{"compound": "YbGeI4", "space_group": "C2/m, no. 12", "method": "r²SCAN+rVV10 shifted to the HSE06 gap", "refractive index at long wavelengths": 2.28, "electronic permittivity": 5.20, "refractive index at 589 nm": 2.50, "birefringence at long wavelengths": 0.134, "birefringence at 589 nm": 0.280, "onset of direct absorption at 1 per μm [eV]": 2.19}
{"compound": "TlTmSe2", "space_group": "R-3m", "method": "r²SCAN+rVV10 shifted to the HSE06 gap", "refractive index at long wavelengths": 2.75, "electronic permittivity": 7.59, "refractive index at 589 nm": 3.01, "birefringence at long wavelengths": 0.123, "birefringence at 589 nm": 0.162, "onset of direct absorption at 1 per μm [eV]": 2.93}
{"compound": "PaPb2Li3S6", "space_group": "C2/m, no. 12", "method": "r²SCAN shifted to the HSE06 gap", "refractive index at long wavelengths": 2.53, "electronic permittivity": 6.38, "refractive index at 589 nm": 2.69, "birefringence at long wavelengths": 0.186, "birefringence at 589 nm": 0.233, "onset of direct absorption at 1 per μm [eV]": 3.04}
{"compound": "GaNi2Zr2Sb", "space_group": "I-42d, no. 122", "method": "r²SCAN shifted to the HSE06 gap", "refractive index at long wavelengths": 4.51, "electronic permittivity": 20.3, "refractive index at 589 nm": 4.61, "birefringence at long wavelengths": 0.008, "birefringence at 589 nm": 0.423, "onset of direct absorption at 1 per μm [eV]": 0.84}